When monoclinic YCuMgSe₃ [P2₁/m, #11] (calculated at 300 K) is calculated with r2SCAN, the frequency at which the normalised accumulated lattice thermal conductivity for 100 nm crystallites reaches 50% is 52 cm^-1 and the frequency at which the normalised accumulated lattice thermal conductivity for 100 nm crystallites reaches 90% is 152 cm^-1.
We ran r2SCAN+U on orthorhombic ZnNiPtO₄ [Imma, #74] (calculated at 600 K) and found that its frequency at which the normalised accumulated lattice thermal conductivity for 100 nm crystallites reaches 50% is 81 cm^-1 and its frequency at which the normalised accumulated lattice thermal conductivity for 100 nm crystallites reaches 90% is 202 cm^-1.
When trigonal Mn₄Ta₂O₉ [P3̄c1, #165] (calculated at 600 K) is calculated with r2SCAN+U, the frequency at which the normalised accumulated lattice thermal conductivity for 100 nm crystallites reaches 50% is 62 cm^-1 and the frequency at which the normalised accumulated lattice thermal conductivity for 100 nm crystallites reaches 90% is 200 cm^-1.
When MgNiSi2O6 [C2/c] (at 300 K) is calculated with r2SCAN+U, the frequency at which the normalised accumulated lattice thermal conductivity for 100 nm crystallites reaches 50% is 126 cm^-1 and the frequency at which the normalised accumulated lattice thermal conductivity for 100 nm crystallites reaches 90% is 326 cm^-1.
We ran r2SCAN on monoclinic BaSrRhO₃ [C2/m, #12] (calculated at 300 K) and found that its frequency at which the normalised accumulated lattice thermal conductivity for 100 nm crystallites reaches 50% is 78 cm^-1 and its frequency at which the normalised accumulated lattice thermal conductivity for 100 nm crystallites reaches 90% is 234 cm^-1.
When CuZnF6 [R-3] (at 300 K) is calculated with r2SCAN, the frequency at which the normalised accumulated lattice thermal conductivity for 100 nm crystallites reaches 50% is 73 cm^-1 and the frequency at which the normalised accumulated lattice thermal conductivity for 100 nm crystallites reaches 90% is 230 cm^-1.
We ran r2SCAN+rVV10 on orthorhombic CaSn₂O₃ [Pnma, #62] (calculated at 600 K) and found that its frequency at which the normalised accumulated lattice thermal conductivity for 100 nm crystallites reaches 50% is 44 cm^-1 and its frequency at which the normalised accumulated lattice thermal conductivity for 100 nm crystallites reaches 90% is 247 cm^-1.
We ran r2SCAN+U on monoclinic Li₂CrVO₄ [C2/m, #12] (calculated at 300 K) and found that its frequency at which the normalised accumulated lattice thermal conductivity for 100 nm crystallites reaches 50% is 160 cm^-1 and its frequency at which the normalised accumulated lattice thermal conductivity for 100 nm crystallites reaches 90% is 345 cm^-1.